Simulation summary

* hafnium zirconium oxide (HfZrO4) (P2_1), gold interstitial defect (Au_i), ordered alloy: DFT-r2SCAN (remark: the guest may have taken a host atom's site; this charge state isn't settled) gold Bader net charge at a total defect charge of -2 -0.77 e
* wurtzite InN (P63mc), interstitial Au: DFT-r2SCAN gold Bader net charge at a total defect charge of +1 0.03 e